Calculated properties

formula	space group	case	functional	remark	result
GaHgInO<sub>4</sub>	Imma, No. 74	-	DFT (r2SCAN)	-	mass density 8.27 g/cm³; E<sub>hull</sub> (compound itself excluded from the hull) 45 meV per atom; energy of cohesion 3.92 eV per atom
DyBiSe3	Pnma	-	r2SCAN+rVV10	-	E<sub>hull</sub> (compound itself excluded from the hull) 15 meV per atom
CsCuSe<sub>4</sub>Sm<sub>2</sub>(001) surface	Cmcm, No. 63	-	DFT (r2SCAN)	-	E<sub>surf</sub> 0.4 J m-2
Cd<sub>4</sub>SSe<sub>3</sub>	Pmn2<sub>1</sub>, No. 31	O<sub>i</sub>	the study of a defect (r2SCAN, against HSE06's band edges)	-	formation energy of the defect with the Fermi level at mid-gap, under growth conditions that favour it 1.96 eV; interstitial formation energy at mid-gap (elemental reference) 0.06 eV
HgZn4S5	R3m	-	DFT (r2SCAN)	-	electronic part of the relative permittivity at the r²SCAN level 6.02
BaO<sub>4</sub>Tb<sub>2</sub>	Pnma, No. 62	-	DFT (r2SCAN)	4f levels left out	theoretical band gap 3.8 eV
hcp Y(0001) surface	P6<sub>3</sub>/mmc, No. 194	-	DFT (r2SCAN)	-	r2SCAN molecular adsorption energy of N<sub>2</sub> -2.85 eV
Ba<sub>2</sub>Bi<sub>5</sub>Rb	Cmc2<sub>1</sub>, No. 36	-	r2SCAN+rVV10	-	cell volume per atom 40 Å^3/atom
Mg<sub>2</sub>SeTe(01-18) surface	R3m, No. 160	-	r2SCAN+rVV10	-	E<sub>surf</sub> 0.5 J m-2
MgNTi<sub>3</sub>	Pm-3m, No. 221	-	DFT (r2SCAN)	-	modulus of elasticity in shear 86 GPa; modulus of elasticity 216 GPa
LaAsO3	P21/m	(111) surface	DFT (r2SCAN)	-	ionisation energy 5.6 eV
Na<sub>6</sub>O<sub>36</sub>Ru<sub>5</sub>ScSr<sub>18</sub>	P-3, No. 147	-	DFT (r2SCAN)	-	cell volume per atom 14 Å^3/atom
TaNbSe	P4/nmm	-	DFT (r2SCAN)	-	mass density 10.05 g/cm³; E<sub>hull</sub> (compound itself excluded from the hull) -4 meV per atom; energy of cohesion 6.25 eV per atom; DOS at E<sub>F</sub> 0.62 per eV per atom
Y4MgS2	Cmcm	-	r2SCAN+rVV10	-	mass density 4.16 g/cm³; E<sub>hull</sub> (compound itself excluded from the hull) 22 meV per atom; energy of cohesion 4.95 eV per atom; DOS at E<sub>F</sub> 0.62 per eV per atom
Hf<sub>4</sub>N<sub>5</sub>Na	I4/m, No. 87	-	DFT (r2SCAN)	-	bulk modulus B<sub>0</sub> 241 GPa
La<sub>8</sub>O<sub>48</sub>PSb<sub>7</sub>Ti<sub>8</sub>	P312, No. 149	-	hybrid DFT (HSE06)	-	net magnetization 0.0 μB per atom
Ge3As2Te6	R-3m	(0001) surface	r2SCAN+rVV10	-	ionisation energy 4.8 eV
Ag<sub>2</sub>Pd<sub>6</sub>S(110) surface	Fm-3m, No. 225	-	DFT (r2SCAN)	-	work function 4.7 eV
MnPt<sub>2</sub>Se<sub>6</sub>	C2/m, No. 12	-	r2SCAN+rVV10	-	mass density 7.58 g/cm³; E<sub>hull</sub> (compound itself excluded from the hull) 23 meV per atom; energy of cohesion 4.05 eV per atom
AlHfNi	P-62m, No. 189	-	DFT (r2SCAN)	-	cell volume per atom 15 Å^3/atom
CaHfO<sub>3</sub>	I4/mcm, No. 140	-	hybrid DFT (HSE06)	-	theoretical band gap 5.8 eV
LaS<sub>3</sub>Y(10-3) surface	P2<sub>1</sub>/m, No. 11	-	DFT (r2SCAN)	-	ionisation energy 5.5 eV
Y2W3Ge4	Pnma	-	DFT (r2SCAN)	-	modulus of elasticity in shear 94 GPa; modulus of elasticity 234 GPa
Sr2ErMoO6	P21/c	-	DFT (r2SCAN)	4f moments left out; the magnetic order is undecided	net magnetization 0.1 μB per atom
B<sub>2</sub>CrO<sub>6</sub>Y	R-3, No. 148	-	r2SCAN+rVV10	-	modulus of elasticity in shear 78 GPa; modulus of elasticity 206 GPa
NbReSi(11-21) surface	P-62m, No. 189	-	DFT (r2SCAN)	-	E<sub>surf</sub> 2.1 J m-2
CaSnSr	Pnma, No. 62	-	the study of doping limits (r2SCAN+rVV10, against HSE06's band edges)	-	upper limit of the Fermi level under n-type doping, measured down from the CBM -0.78 eV; p-type doping limit above the VBM -0.68 eV
MgPdTe(110) surface	F-43m, No. 216	-	DFT (r2SCAN)	on (110), O next to Mg, H to Te	kinetic barrier to dissociative adsorption of H<sub>2</sub>O gas with the r2SCAN meta-GGA 0.16 eV; ΔE‡_diss(H<sub>2</sub>O*, r²SCAN) 1.12 eV; TS energy for H<sub>2</sub>O bond scission calculated with the r2SCAN meta-GGA 0.16 eV; adsorption energy ΔE<sub>ads</sub> of H<sub>2</sub>O dissociated into neighboring fragments, calculated with r2SCAN 0.15 eV
CuNaTe	P6<sub>3</sub>/mmc, No. 194	-	hybrid DFT (HSE06)	-	theoretical min. direct gap 1.60 eV; theoretical band gap including spin-orbit coupling 1.41 eV
GeMn<sub>3</sub>Ti<sub>2</sub>	P6<sub>3</sub>/mmc, No. 194	-	DFT (r2SCAN)	the magnetic order is undecided	highest magnetic moment on any atom 2.62 μB; magnetic polarization J 0.14 T; abs(P(E<sub>F</sub>)) 29 %
HfOS	P213	-	hybrid DFT (HSE06)	-	theoretical band gap 4.0 eV
2H-NbSe<sub>2</sub>	-	scheme: MBD-FI, parts: layers	HSE06 without dispersion (on r2SCAN+rVV10's structures)	-	HSE06 exfoliation energy without dispersion correction -2.4 meV/Å²